Simulation summary

O vacancy in the interfacial region between Al2O3 and the As-terminated In0.5Ga0.5As(001) substrate, 1.8 Å into the amorphous Al2O3 from interface 1, the upper As-terminated (001) face of In0.5Ga0.5As against Al2O3, at a site bonded to 4 Al by TASK (remark: one site in one model; shallow levels aren't counted) => sole stable charge state within the In0.5Ga0.5As band gap 0.00 e